Within optPBE-vdW, Fe2AgAl3 (P4/mmm) is found to have a ΔE_f of -0.3 eV/atom.